Simulation summary

PET-MAD-S 1.6 (machine-learned potential) run on hexagonal ZnAuLa2Si2 (P-6m2) finished: stiffness matrix element C44 = 38.18 GPa, Voigt-Reuss-Hill Poisson ratio ν_VRH = 0.277, polycrystalline longitudinal sound velocity = 4.225 km s⁻¹, polycrystalline transverse sound velocity = 2.348 km s⁻¹, elastic-constant Debye temperature TD = 273.8 K
PET-OMat-S (machine-learned potential) run on Nb2Co3Ru (R-3m) finished: stiffness matrix element C44 = 96.21 GPa, maximum zone-centre vibrational frequency of the computational cell = 340.2 1/cm, Voigt-Reuss-Hill Poisson ratio ν_VRH = 0.309, polycrystalline longitudinal sound velocity = 6.088 km s⁻¹, polycrystalline transverse sound velocity = 3.203 km s⁻¹, elastic-constant Debye temperature TD = 448.5 K
MACE-MPA-0 (machine-learned potential) run on tetragonal Ni2PdFe (P4/mmm) finished: stiffness matrix element C44 = 123.5 GPa, Voigt-Reuss-Hill Poisson ratio ν_VRH = 0.291, polycrystalline longitudinal sound velocity = 5.741 km s⁻¹, polycrystalline transverse sound velocity = 3.117 km s⁻¹, elastic-constant Debye temperature TD = 446.4 K
rigid-ion Morse (force field) run on ZnO finished: stiffness matrix element C44 = 43.19 GPa, Voigt-Reuss-Hill Poisson ratio ν_VRH = 0.380, polycrystalline longitudinal sound velocity = 5.909 km s⁻¹, polycrystalline transverse sound velocity = 2.597 km s⁻¹, elastic-constant Debye temperature TD = 385.3 K [experimental value: C44 = 42.47 GPa, Poisson's ratio = 0.34, longitudinal speed of sound = 6.33 km/s, transverse speed of sound = 2.72 km/s, Debye temperature = 416 K (wurtzite, calorimetric, low-temperature limit)]